Calculated properties

According to DFT-PBEsol, a (001) slab of monoclinic La$_{8}$PdSn$_{2}$ (C2/m, No. 12) (6.4 Å film) has a mean NN distance of 3.087 Å, a film thickness t from the outermost nuclear positions of 4.601 Å and a smallest interatomic separation of 2.851 Å.

At the DFT (r2SCAN) level, monoclinic InCrGaF$_{6}$ (C2, No. 5) shows a largest atomic spin magnetic moment of 3.320 μB.